First-principles data

r²SCAN+rVV10 predicts that RbCrP2SeS6 [C2] has a distance to the next valence band of its spin of 0.05 eV.
r2SCAN meta-GGA predicts that Ag(BF4)F [P4/n] has a bulk modulus of 36 GPa.
HSE06 hybrid DFT gives Rb2InWF6 [Fm-3m] a computed band gap of 3.14 eV.
r2SCAN meta-GGA predicts that Ag3VCl2F6 [C2/m] has an electrons per atom (filled shells, F 2p) of 5.5 and a band centre from the valence band top (filled shells, F 2p) of -4.86 eV.